First-principles data

1. amorphous Si3N4 film surface with NH2 and NH site densities of 4.3 and 4.3 nm⁻², respectively, reaction N-H* + MoO2Cl2 → N-MoO2Cl* + HCl at a full inhibitor layer of 2,2,6,6-tetramethyl-3,5-heptanedione (enol) (bound by Hthd + NH2* → C11H19O2* + NH3; 1.7 per nm²), less one molecule per cell,, 1.16 nm² slab cell, gas phase at 10 Pa: transition-state theory on r2SCAN+rVV10 (remark: not checked against measurements; its edge-sharing tetrahedra may be unusually reactive; one patch of a glass that a learned potential made; the reference layer relaxed to a lower form; the slab has a lower form; with estimated vibrations) base-10 logarithm of the per-site net rate in s⁻¹ at 250 °C, assuming no competing reactions 0.2, base-10 logarithm of the per-site net rate in s⁻¹ at 400 °C, assuming no competing reactions 0.1, base-10 logarithm of the per-site net rate in s⁻¹ at 550 °C, assuming no competing reactions 0.1
2. hydroxylated m-ZrO2(-111) surface (4.5 bridging OH/nm²), reaction [C4H8O]H* + Hf(NMe2)4 → [C4H8O]Hf(NMe2)3* + HNMe2 (Hf(NMe2)4 = tetrakis(dimethylamido)hafnium) at a full inhibitor layer of butanal (bound by butanal + H* → C4H9O*; 3.0 per nm²), less one molecule per cell,, 1.33 nm² slab cell, gas phase at 10 Pa: transition-state theory on HSE06-D3(BJ)//r2SCAN+rVV10 (remark: not checked against measurements; an unconfirmed saddle; the separated products may be too high; with estimated vibrations) base-10 logarithm of the per-site net rate in s⁻¹ at 150 °C, assuming no competing reactions -2.5, base-10 logarithm of the per-site net rate in s⁻¹ at 250 °C, assuming no competing reactions -0.1, base-10 logarithm of the per-site net rate in s⁻¹ at 350 °C, assuming no competing reactions -1.3
3. methylated a-SiO2 representing SiOCH, with surface densities of 2.8 nm⁻² for Si-CH3 and 1.4 nm⁻² for OH, reaction [C4H9O3P]H* + MoCl5 → [C4H9O3P]MoCl4* + HCl at a full inhibitor layer of butylphosphonic acid (bound by BuPO3H2 + OH* → PC4H10O3* + H2O; 0.7 per nm²), 1.45 nm² slab cell, gas phase at 10 Pa: transition-state theory on HSE06-D3(BJ)//r2SCAN+rVV10 (remark: not checked against measurements; a chelated product may be lower; one patch of a glass that a learned potential made; the slab may have a lower form; with estimated vibrations) base-10 logarithm of the per-site net rate in s⁻¹ at 250 °C, assuming no competing reactions 3.1, base-10 logarithm of the per-site net rate in s⁻¹ at 400 °C, assuming no competing reactions 3.4, base-10 logarithm of the per-site net rate in s⁻¹ at 550 °C, assuming no competing reactions 3.0
4. Mo (110), bare, reaction Hf(NMe2)4 → Hf(NMe2)3* + NMe2* (Hf(NMe2)4 = tetrakis(dimethylamido)hafnium) at a full inhibitor layer of acetic acid (bound by AcOH → C2H3O* + O* + ½ H2; 3.9 per nm²), 1.54 nm² slab cell, gas phase at 10 Pa: transition-state theory on r2SCAN+rVV10 (remark: not checked against measurements; an unconfirmed saddle; the product can fall back, so it assumes a further step that takes 1 s; with estimated vibrations) base-10 logarithm of the per-site net rate in s⁻¹ at 150 °C, assuming no competing reactions -2.1, base-10 logarithm of the per-site net rate in s⁻¹ at 250 °C, assuming no competing reactions -3.1, base-10 logarithm of the per-site net rate in s⁻¹ at 350 °C, assuming no competing reactions -5.3
5. Ru (0001), bare, reaction Hf(NMe2)4 → Hf(NMe2)3* + NMe2* (Hf(NMe2)4 = tetrakis(dimethylamido)hafnium) at a full inhibitor layer of diethyl sulfide (bound by Et2S → C2H5S* + C2H5*; 2.5 per nm²), 1.57 nm² slab cell, gas phase at 10 Pa: transition-state theory on rev-vdW-DF2//r2SCAN+rVV10 (remark: not checked against measurements; a product has no bond to the surface, and might desorb; an unconfirmed saddle; includes a rearrangement of the surface; the inhibitors move aside, over an unknown barrier; the product can fall back, so it assumes a further step that takes 1 s; with estimated vibrations) base-10 logarithm of the per-site net rate in s⁻¹ at 150 °C, assuming no competing reactions -20.6, base-10 logarithm of the per-site net rate in s⁻¹ at 250 °C, assuming no competing reactions -20.5, base-10 logarithm of the per-site net rate in s⁻¹ at 350 °C, assuming no competing reactions -20.4
6. Cu2O(100) with 5.6 bridging OH per nm² (a model of copper's native oxide), reaction Ru(C6H6)(chd) → Ru(C6H6)* + chd (Ru(C6H6)(chd) = (benzene)(1,3-cyclohexadiene)ruthenium), 1.43 nm² cell, gas at 10 Pa: transition-state theory on r2SCAN+rVV10 (remark: this method missed its lab check on sticking probabilities; a lower path may exist; from a constrained structure, not a true saddle; with estimated vibrations) base-10 logarithm of the per-site net rate in s⁻¹ at 150 °C, assuming no competing reactions -24.0, base-10 logarithm of the per-site net rate in s⁻¹ at 250 °C, assuming no competing reactions -19.8, base-10 logarithm of the per-site net rate in s⁻¹ at 350 °C, assuming no competing reactions -17.0, base-10 logarithm of the per-site net rate in s⁻¹ at 450 °C, assuming no competing reactions -14.9
7. H/Si(100)-(2×1) at one H per dimer atom, reaction Si-H* + RuCpEt(CO)2 → Si-Ru(C5H5)(CO)2* + C2H6 (RuCpEt(CO)2 = dicarbonyl(cyclopentadienyl)(ethyl)ruthenium), 1.18 nm² slab cell, gas phase at 10 Pa: transition-state theory on HSE06-D3(BJ)//r2SCAN+rVV10 (remark: r2SCAN+rVV10 missed its lab check on sticking probabilities; a lower path may exist; with estimated vibrations) base-10 logarithm of the per-site net rate in s⁻¹ at 150 °C, assuming no competing reactions -16.9, base-10 logarithm of the per-site net rate in s⁻¹ at 250 °C, assuming no competing reactions -13.7, base-10 logarithm of the per-site net rate in s⁻¹ at 350 °C, assuming no competing reactions -11.5, base-10 logarithm of the per-site net rate in s⁻¹ at 450 °C, assuming no competing reactions -9.9
8. Cu (111), bare, reaction Ru(EtCp)(dmpd) → C14H19Ru* + H* (by C-H scission; Ru(EtCp)(dmpd) = (2,4-dimethylpentadienyl)(ethylcyclopentadienyl)ruthenium), 0.88 nm² slab cell, gas phase at 10 Pa: transition-state theory on rev-vdW-DF2//r2SCAN+rVV10 (remark: this method missed its lab check on sticking probabilities; assumes that the H is carried off; crowded by its periodic images) base-10 logarithm of the per-site net rate in s⁻¹ at 150 °C, assuming no competing reactions -3.3, base-10 logarithm of the per-site net rate in s⁻¹ at 250 °C, assuming no competing reactions -2.9, base-10 logarithm of the per-site net rate in s⁻¹ at 350 °C, assuming no competing reactions -2.6, base-10 logarithm of the per-site net rate in s⁻¹ at 450 °C, assuming no competing reactions -2.3
9. amorphous Al2O3 with 7.2×10¹⁴ OH/cm², reaction O-[C4H12NSi]* + MoCp2H2 → O-MoH(C5H5)2* + [C4H12NSi]H (MoCp2H2 = bis(cyclopentadienyl)dihydridomolybdenum) at a full inhibitor layer of bis(dimethylamino)dimethylsilane (bound by SiMe2(NMe2)2 + H* → SiC4H12N* + C2H7N; 1.8 per nm²), less one molecule per cell,, 1.11 nm² slab cell, gas phase at 10 Pa: transition-state theory on ωB97M-V//r2SCAN+rVV10 (remark: not checked against measurements; from a constrained structure, not a true saddle; one patch of a glass that a learned potential made; the slab has a lower form; with estimated vibrations) base-10 logarithm of the per-site net rate in s⁻¹ at 150 °C, assuming no competing reactions -28.7, base-10 logarithm of the per-site net rate in s⁻¹ at 250 °C, assuming no competing reactions -23.0, base-10 logarithm of the per-site net rate in s⁻¹ at 350 °C, assuming no competing reactions -19.5
10. bare TiN(100), reaction Mo(cht)(CO)3 → C10H7MoO3* + H* (by C-H scission, on the surface's metal atoms; Mo(cht)(CO)3 = tricarbonyl(cycloheptatriene)molybdenum) at a full inhibitor layer of butanal (bound by butanal → C4H7O* + ½ H2; 5.6 per nm²), 1.78 nm² cell, gas at 10 Pa: transition-state theory on optB88-vdW//r2SCAN+rVV10 (remark: not checked against measurements; a higher saddle may lie on the way; a product has no bond to the surface, and might desorb; its electronic state is in doubt; with estimated vibrations) base-10 logarithm of the per-site net rate in s⁻¹ at 150 °C, assuming no competing reactions -39.7, base-10 logarithm of the per-site net rate in s⁻¹ at 250 °C, assuming no competing reactions -32.8, base-10 logarithm of the per-site net rate in s⁻¹ at 350 °C, assuming no competing reactions -28.0
11. hydroxylated monoclinic HfO2(-111), with 2.3 terminal OH and 2.3 bridging OH per nm², reaction O-H* + Hf(NMe2)4 → O-Hf(NMe2)3* + HNMe2 (Hf(NMe2)4 = tetrakis(dimethylamido)hafnium), 1.31 nm² cell, gas at 10 Pa: transition-state theory on HSE06-D3(BJ)//r2SCAN+rVV10 (remark: r2SCAN+rVV10 missed its lab check on sticking probabilities) base-10 logarithm of the per-site net rate in s⁻¹ at 150 °C, assuming no competing reactions 4.1, base-10 logarithm of the per-site net rate in s⁻¹ at 250 °C, assuming no competing reactions 4.1, base-10 logarithm of the per-site net rate in s⁻¹ at 350 °C, assuming no competing reactions 4.0, base-10 logarithm of the per-site net rate in s⁻¹ at 450 °C, assuming no competing reactions 4.0
12. bare W(110), reaction EtSH → C2H5S* + H* (by C-H scission; EtSH = ethanethiol), 1.13 nm² cell, gas at 10 Pa: transition-state theory on r2SCAN+rVV10 (remark: this method missed its lab check on sticking probabilities; assumes that the H is carried off; with estimated vibrations) base-10 logarithm of the per-site net rate in s⁻¹ at 150 °C, assuming no competing reactions 4.5, base-10 logarithm of the per-site net rate in s⁻¹ at 250 °C, assuming no competing reactions 4.5, base-10 logarithm of the per-site net rate in s⁻¹ at 350 °C, assuming no competing reactions 4.4, base-10 logarithm of the per-site net rate in s⁻¹ at 450 °C, assuming no competing reactions 4.4
13. amorphous TiO2 with 4.1 OH per nm², reaction O-H* + MoCl5 → O-MoCl4* + HCl at a full inhibitor layer of 3-hexyne (bound by hexyne + H* → C6H11*; 2.7 per nm²), 1.46 nm² cell, gas at 10 Pa: transition-state theory on rev-vdW-DF2//r2SCAN+rVV10 (remark: not checked against measurements; from a constrained structure, not a true saddle; one patch of a glass that a learned potential made; with estimated vibrations) base-10 logarithm of the per-site net rate in s⁻¹ at 250 °C, assuming no competing reactions -4.0, base-10 logarithm of the per-site net rate in s⁻¹ at 400 °C, assuming no competing reactions -3.5, base-10 logarithm of the per-site net rate in s⁻¹ at 550 °C, assuming no competing reactions -3.1